With r2SCAN ΔSCF on r2SCAN+rVV10 geometries, we obtain for a Mo atom (in Cl3MoO; bonded to O and 3 Cl, and to 2 W of the surface) of the adsorbed product of the step MoOCl4 → MoOCl3* + Cl* on bare W(110) slab (coverage 0.88 per nm²) (remark: its lab check passed, but had no case like this; not fully relaxed in its magnetic state; its calibration, in a metal, may not carry over; the product may have lower forms; less sure for a transition metal in a compound) a core-level Mo 3d5/2 binding energy (from the Fermi level, calibrated to one measured line) of 227.92 eV.